{"compound": "hydroxylated monoclinic HfO₂ (-111) with terminal OH, bridging OH and H₂O densities of 2.3, 2.3 and 2.3 nm⁻² respectively", "system": "reaction O-H* + Zr(NMe2)4 → O-Zr(NMe2)3* + HNMe2 (first ligand exchange), periodic surface cell, 1.31 nm²", "method": "rev-vdW-DF2//r²SCAN+rVV10", "remark": "not checked against measurements; includes a rearrangement after desorption; other bonds change too", "energy required to desorb the gaseous product [eV]": -0.15}
{"compound": "β-Si₃N₄(0001) surface with 6.0 NH₂/nm² and 6.0 NH/nm²", "system": "reaction N-H* + Sn(iPr)(NMe2)3 → N-Sn(iPr)(NMe2)2* + HNMe2 (first ligand exchange), slab area 1.50 nm² per cell", "method": "RPBE//r²SCAN+rVV10", "remark": "not checked against measurements; includes a rearrangement after desorption", "ΔE_des (gaseous product) [eV]": -1.58}
{"compound": "δ-ZnCl2(100)", "system": "ligand transfer Cl* + Sn(acac)2 → acac* + SnCl(acac), which hands acac to a top Zn atom (originally bonded to 4 Cl), 1.82 nm² cell", "method": "RPBE//r²SCAN+rVV10", "remark": "not checked against measurements; includes a rearrangement after desorption; the product has a lower form", "E_des(product) [eV]": -1.25}
{"compound": "amorphous Ta₂O₅ surface with an OH density of 4.7 nm⁻²", "system": "reaction O-H* + O-Ti(OiPr)3* → (O)2Ti(OiPr)2* + iPrOH (later ligand exchange; following O-H* + Ti(OiPr)4 → O-Ti(OiPr)3* + iPrOH; the grafted Ti is bonded to two O and one OH of the surface), periodic surface cell, 1.27 nm²", "method": "RPBE//r²SCAN+rVV10", "remark": "not checked against measurements; one patch of a glass that a learned potential made", "energy required to desorb the gaseous product [eV]": 0.54}
{"compound": "α-cristobalite SiO2(101) with 4.9 NH2 per nm²", "system": "etch step (*O)3Si(OH) + H2O(g) + H2O(g) → (*O)2Si(OH)2 + *OH + H2O(g) (H2O breaking the Si-O back bond, with a second H2O as the proton's relay), 1.63 nm² cell", "method": "rev-vdW-DF2//r²SCAN+rVV10", "remark": "not checked against measurements; a better way to the gas may need less; the surface is metastable, as it has a lower form", "E_des of the gaseous product [eV]": 0.38}
{"compound": "otherwise H-covered InN(0001)", "system": "reaction NH3(g) + C2H5* → NH2* + C2H6(g) (exchange with a surface group; the molecule's H atom bonds to the surface group's C atom, and the rest of the molecule stays on the surface) at a surface In atom, H on three top atoms in four, a neighbouring In bears H, 1.30 nm² cell", "method": "r²SCAN+rVV10", "remark": "not checked against measurements; includes a rearrangement after desorption", "energy required to desorb the gaseous product [eV]": -0.13}
{"compound": "Si(111) surface with each topmost Si atom bonded to one H atom", "system": "etch step (*Si)SiI3 + HI(g) → *SiH + SiI4(g) (HI breaking the last Si-Si back bond; once the site has reacted with 2 HI), supercell cross-section 1.15 nm²", "method": "RPBE//r²SCAN+rVV10", "remark": "not checked against measurements; a better way to the gas may need less; may include the relief of strain in an etched pit; other bonds change too; the product probably lies well above its usual form", "E_des of the gaseous product [eV]": -0.28}
{"compound": "bare GaAs(110)", "system": "etch step *AsH2 + *AsH → *As + AsH3(g) (AsH3 forming from AsH2 and a neighbouring AsH; once the site has reacted with 3 HF), 1.35 nm² cell", "method": "rev-vdW-DF2//r²SCAN+rVV10", "remark": "not checked against measurements; a better way to the gas may need less; the product's form varies between like surfaces; the reference surface relaxed to a lower form", "E_des of the gaseous product [eV]": 0.84}
{"compound": "bare (001) surface of monoclinic ZrO₂", "system": "etch step *OH + *OH → *O + H2O(g) (H2O forming from OH and a neighbouring OH; once the site has reacted with 2 HCl), supercell cross-section 1.07 nm²", "method": "RPBE//r²SCAN+rVV10", "remark": "not checked against measurements; the product is barely a minimum; the surface is metastable, as it has a lower form", "E_des of the gaseous product [eV]": -0.06}
{"compound": "OH/H₂O-terminated GaN(0001) in a 3:1 ratio over all outermost Ga atoms", "system": "reaction O-H* + Ti(NMe2)4 → O-Ti(NMe2)3* + HNMe2 (first ligand exchange), periodic surface cell, 1.05 nm²", "method": "r²SCAN+rVV10", "remark": "not checked against measurements; includes a rearrangement after desorption; other bonds change too; the polar slab has an unscreened field", "energy required to desorb the gaseous product [eV]": -1.04}
{"compound": "otherwise H-terminated Ge(001)-(2×1)", "system": "reaction SnH2* → Sn* + H2(g) (elimination from an adsorbed fragment; the group's H leaves with one of its own H atoms) bridging neighbouring atoms of two dimers in one row (Ge and Ge), periodic surface cell, 2.56 nm²", "method": "RPBE//r²SCAN+rVV10", "remark": "not checked against measurements; includes a rearrangement after desorption", "energy required to desorb the gaseous product [eV]": -0.40}
{"compound": "chlorinated α-Al2O3(0001), with 5.1 terminal Cl and 5.1 bridging OH per nm²", "system": "reaction O-H* + HfCl4 → O-HfCl3* + HCl (first ligand exchange), 1.37 nm² cell", "method": "RPBE//r²SCAN+rVV10", "remark": "not checked against measurements; includes a rearrangement after desorption", "ΔE_des (gaseous product) [eV]": -1.05}